Simulation summary

Within r2SCAN on HSE06 geometries, a pair made of a substitutional Bi atom and a substitutional P atom in Ge (at the measured lattice, charge +1, spin 1/2, about Cs symmetry, nucleus: Ge with 4 Ge at 2.44 to 2.45 Å, 8.35 Å from the atom with the most spin, mean of 2 alike) (remark: this charge is never the stable one; the isotropic part lacks core polarization) is found to have an isotropic ⁷³Ge hyperfine coupling a of -16.9 MHz and an axial ⁷³Ge hyperfine coupling b (A∥ = a + 2b) of -0.76 MHz.
Vanadium on the Ge site in rutile GeO₂ (charge -1, spin 1, about D2h symmetry, nucleus: Ge with 6 O at 1.84 to 1.93 Å, 2.87 Å from the atom with the most spin, mean of 2 alike) was studied in HSE06 (remark: the isotropic part lacks core polarization), where its isotropic ⁷³Ge hyperfine coupling a equals -13.1 MHz and its axial ⁷³Ge hyperfine coupling b (A∥ = a + 2b) equals -0.17 MHz.